Simulation summary

When Al(C$_{2}$H$_{5}$)Cl$_{2}$ on aluminum-terminated D0₂₃-structured ZrAl$_{3}$(110) is calculated with optB88-vdW//rev-vdW-DF2 (remark: the same calculation in rev-vdW-DF2 missed its lab check on binding energies), the ΔG$_{ads}$ (harmonic approximation, 200 °C, 10 Pa) is -0.64 eV, the ΔG$_{ads}$ (harmonic approximation, 300 °C, 10 Pa) is -0.37 eV and the ΔG$_{ads}$ (harmonic approximation, 400 °C, 10 Pa) is -0.10 eV.
When AlCp adsorbed on Al/Cu-terminated η2-CuAl(001) (axes b < c < a) is calculated with r²SCAN+rVV10//rev-vdW-DF2 (remark: the same calculation in rev-vdW-DF2 missed its lab check on binding energies), the ΔG$_{ads}$ (harmonic approximation, 200 °C, 10 Pa) is -0.22 eV, the ΔG$_{ads}$ (harmonic approximation, 300 °C, 10 Pa) is 0.00 eV and the ΔG$_{ads}$ (harmonic approximation, 400 °C, 10 Pa) is 0.23 eV.
We ran r²SCAN+rVV10//rev-vdW-DF2 on NO adsorbed on Ir(100) (remark: the same calculation in rev-vdW-DF2 missed its lab check on binding energies) and found that its ΔG$_{ads}$ (harmonic approximation, 200 °C, 10 Pa) is -1.42 eV, its ΔG$_{ads}$ (harmonic approximation, 300 °C, 10 Pa) is -1.17 eV and its ΔG$_{ads}$ (harmonic approximation, 400 °C, 10 Pa) is -0.93 eV.
When C$_{6}$H$_{6}$(ads) on the mixed Mo–Si termination of tetragonal MoSi$_{2}$(110) is calculated with optB88-vdW//rev-vdW-DF2 (remark: the same calculation in rev-vdW-DF2 missed its lab check on binding energies), the ΔG$_{ads}$ (harmonic approximation, 200 °C, 10 Pa) is 0.31 eV, the ΔG$_{ads}$ (harmonic approximation, 300 °C, 10 Pa) is 0.54 eV and the ΔG$_{ads}$ (harmonic approximation, 400 °C, 10 Pa) is 0.76 eV.
We ran r²SCAN+rVV10//rev-vdW-DF2 on atomic F surface species on the Al-terminated (10$\bar{1}$1) face of Ni$_{2}$Al$_{3}$ (remark: the same calculation in rev-vdW-DF2 missed its lab check on binding energies) and found that its ΔG$_{ads}$ (harmonic approximation, 200 °C, 10 Pa) is -4.88 eV, its ΔG$_{ads}$ (harmonic approximation, 300 °C, 10 Pa) is -4.67 eV and its ΔG$_{ads}$ (harmonic approximation, 400 °C, 10 Pa) is -4.47 eV.
We ran r²SCAN+rVV10//rev-vdW-DF2 on SiI$_{3}$N(C(CH$_{3}$)(NCH$_{3}$))(CH$_{3}$) on NiSi(010) with an Ni/Si-terminated surface, indexed with b < a < c (remark: the same calculation in rev-vdW-DF2 missed its lab check on binding energies; a lower, chelated state may have been missed) and found that its ΔG$_{ads}$ (harmonic approximation, 200 °C, 10 Pa) is -0.60 eV, its ΔG$_{ads}$ (harmonic approximation, 300 °C, 10 Pa) is -0.25 eV and its ΔG$_{ads}$ (harmonic approximation, 400 °C, 10 Pa) is 0.10 eV.
We ran rev-vdW-DF2 on Al(dmap)I2 adsorbed on Al/Cu-terminated θ-CuAl2(101) (dmap: 1-dimethylamino-2-propoxide) (remark: this method missed its lab check on binding energies; some starts fell apart, so it may be short-lived) and found that its ΔG$_{ads}$ (harmonic approximation, 200 °C, 10 Pa) is -0.05 eV, its ΔG$_{ads}$ (harmonic approximation, 300 °C, 10 Pa) is 0.25 eV and its ΔG$_{ads}$ (harmonic approximation, 400 °C, 10 Pa) is 0.54 eV.
When adsorbed SiCl$_{4}$ on Rh(100) is calculated with r²SCAN+rVV10//rev-vdW-DF2 (remark: the same calculation in rev-vdW-DF2 missed its lab check on binding energies), the ΔG$_{ads}$ (harmonic approximation, 200 °C, 10 Pa) is 0.31 eV, the ΔG$_{ads}$ (harmonic approximation, 300 °C, 10 Pa) is 0.54 eV and the ΔG$_{ads}$ (harmonic approximation, 400 °C, 10 Pa) is 0.77 eV.